We ran HSE06 on a Si interstitial defect (Si_i) in stibnite Sb2S3 (Pnma) and found that its distance from the Si atom to its nearest neighbour, S (charge +4) is 2.08 Å, its distance from the Si atom to its nearest neighbour, S (charge +2) is 2.10 Å and its distance from the Si atom to its nearest neighbour, S (charge 0) is 2.11 Å.

We ran DD-RSH-CAM on Si on Ge's site in Ge4SeS3 (P-1) (an ordered alloy, on the 2i site with 3 S neighbours at a mean 2.44 Å) and found that its distance from the Si atom to its nearest neighbour, S (charge +1) is 2.21 Å and its displacement of the Si atom from the lattice site (charge +1) is 0.20 Å.

We ran HSE06 on Ge-site Si (Si_Ge) in Ge4Se3S (P-1) (ordered alloy, Wyckoff 2i, site coordination 1 S + 2 Se, d_avg = 2.53 Å) and found that its distance from the Si atom to its nearest neighbour, S (charge 0) is 2.30 Å and its displacement of the Si atom from the lattice site (charge 0) is 0.09 Å.